Computed values

1. amorphous phase of In-Ga-Zn-O with 3:1:1 cation stoichiometry, H atom (neighbours In at 1.93 Å (which has 5 O), In at 1.99 Å (5 O); nearest O at 2.63 and 2.69 Å) at an O vacancy holding two H (charge +2; as one H on metal and a hydroxyl; the missing O was bonded to 3 In and 1 Zn; nearest metals In at 2.1 Å, In at 2.2 Å, Zn at 2.7 Å, In at 2.7 Å and Zn at 2.9 Å): LAK on r2SCAN geometries (remark: such values missed their lab check, which had only other elements; a learned potential made the glass; the sign means little, as η is near 1) quadrupole coupling C_Q of ²H 0.031 MHz, field-gradient asymmetry η 0.94
2. C_O with added H near the a-Al$_{2}$O$_{3}$/a-InGa$_{3}$Zn$_{2}$O$_{8}$ interface, 1.8 Å into the amorphous InGa3Zn2O8 from interface 1: HSE (remark: one site in one model; includes a wider rearrangement of the stack; an unsure charge correction; not checked against measurements) binding energy (positive if bound) relative to a free H atom (charge +2 before and after) 1.09 eV
3. 3R-like MoGe$_{2}$N$_{4}$ homobilayer with the stacking sequence AbBcBbA BcCaCcB, sites lettered from the bottom, anions in capitals: LDA (remark: not checked against measurements) interlayer spacing between the facing atomic planes 2.847 Å, electrostatic potential step (vacuum above minus below) 119.6 mV, interlayer shear mode of rigid layers 16.4 cm-1, interlayer breathing mode of rigid layers 25.1 cm-1, mean electrostatic potential at the upper layer's atoms minus the lower's 118.0 mV
4. Si(110), with one H on each top Si atom, then modified (added H: 9.6 per nm²), recoil ejection of SiH3 from the surface, kick along the outward normal to the group SiH3 as a whole, which has 1 Si-Si bond to the surface and whose Si lies 2.44 Å below the highest atom, 1.25 nm² cell at 0 K, one trajectory after a recoil of 8.292 eV: r2SCAN molecular dynamics magnetic moment within the SiH3's atomic spheres (at 7.39 fs) 0.00 μB, magnetic moment within the SiH3's atomic spheres (at 14.99 fs) 0.00 μB, magnetic moment within the SiH3's atomic spheres (at 22.61 fs) 0.00 μB, magnetic moment within the SiH3's atomic spheres (at 29.8 fs) 0.00 μB, magnetic moment within the SiH3's atomic spheres (at 37.55 fs) 0.00 μB, magnetic moment within the SiH3's atomic spheres (at 45.65 fs) 0.00 μB
5. Bi at the bcc Mo Σ3(110) twist grain boundary, one solute atom per 0.84 nm²: GGA-PBEsol (remark: only its sign in r2SCAN was checked against measurements) Rice-Wang change in the work of separation per solute atom (negative if embrittling) (solute at its most stable site on either fracture surface) -3.64 eV
6. fcc Cu(111)/O/fcc Cu(111) junction with 15.1 O atoms per nm², listed from the bottom up, close-packed rows parallel, the two leads aligned: PBEsol + Landauer transport (remark: the same calculation in r2SCAN missed its lab check on sharp joins of pure metals; an idealized interface) specific resistance 2.09 fΩ m², mean electron reflection probability 70.0 %, Landauer conductance per area 0.3345 ×10¹⁵ S/m²
7. nitrogen ingress at the stepped (211) face of rhodium, the most weakly bound atom of an adsorbed layer of 9.9 N atoms/nm² (7 per cell), with the others left on the surface, from its most stable site on the surface to that up to 2.15 Å deep: RPBE + harmonic transition-state theory on rescaled rev-vdW-DF2 geometries and vibrations (remark: not checked against measurements; metastable, as a structure with two adatoms bonded lies lower; a whole plane shifted sideways, so it may depend on the slab's size) log10 of the rate constant in s⁻¹ (200 °C) 4.2, log10 of the rate constant in s⁻¹ (300 °C) 5.8, log10 of the rate constant in s⁻¹ (400 °C) 6.9
8. cubic In$_{2}$O$_{3}$, Zr$_\text{In}$–O$_\text{i}$ pair, in its lowest form at each charge: HSE (remark: not checked against measurements) lowest principal value of the elastic dipole (positive if it expands the crystal) (charge -1, Fermi level at the valence band top) 4.1 eV, middle principal value of the elastic dipole (positive if it expands the crystal) (charge -1, Fermi level at the valence band top) 8.8 eV, highest principal value of the elastic dipole (positive if it expands the crystal) (charge -1, Fermi level at the valence band top) 9.8 eV
9. HfZrO$_{4}$ (Pc), V$_\text{O}$–V$_\text{O}$ pair, on the O site with 2 Hf + 2 Zr neighbours at a mean 2.19 Å and the O site with 2 Hf + 2 Zr neighbours at a mean 2.19 Å, net spin 1 μB at charge +1 and 0 μB at charge 0, in a metastable form at charge +1: HSE06 + one-dimensional multiphonon theory (remark: other routes probably dominate; such values missed their lab check badly, and real capture can be far faster) direct multiphonon capture cross-section at 300 K (electron capture at charge +1) 1.1e-16 cm², direct multiphonon capture cross-section at 150 K (electron capture at charge +1) 5.7e-17 cm², direct multiphonon capture cross-section at 450 K (electron capture at charge +1) 2.4e-16 cm², direct multiphonon capture coefficient at 300 K (electron capture at charge +1) 9.4e-10 cm³/s, activation energy of the capture cross-section near 300 K (electron capture at charge +1) 0.04 eV
10. F at the Se site of monolayer SnSe in its puckered, phosphorene-type phase (free-standing): dielectric-dependent range-separated hybrid r2SCAN (remark: such values missed their lab check) transition level above valence band (+1/-1) 1.37 eV, transition level below conduction band (+1/-1) 0.82 eV, transition level relative to the vacuum level (+1/-1) -3.72 eV
11. InAl$_{3}$P$_{4}$ (P$\bar{4}$3m), W$_\text{In}$ defect, an ordered alloy: r²SCAN distance from the W atom to its nearest neighbour, P (charge +2) 2.36 Å, displacement of the W atom from the lattice site (charge +2) 0.01 Å, distance from the W atom to its nearest neighbour, P (charge +1) 2.39 Å, displacement of the W atom from the lattice site (charge +1) 0.01 Å, distance from the W atom to its nearest neighbour, P (charge -1) 2.37 Å, displacement of the W atom from the lattice site (charge -1) 0.00 Å
12. gaseous Y(allyl)3, name: tris(allyl)yttrium: binary-encounter-Bethe (BEB) theory on G0W0 levels//ωB97X-D3(BJ) (remark: not checked against measurements) peak total electron-impact ionization cross section 30.4 Å², electron energy at the peak of the ionization cross section 68 eV